Calculated properties

Calculations on an O vacancy beside 2 Al dopants that replace 2 Hf near the m-HfO2(001)/amorphous SiO2 interface (z = 0.2 Å into m-HfO2, with z = 0 at interface 1) with TASK (remark: one site in one model; one charge is only metastable; involves a charge at which the stack's own anions bond to each other; its depth differs with its charge; the same calculation in HSE06 missed its lab check) yield a transition level above valence band of monoclinic HfO2 (+2/+1) of -0.43 eV.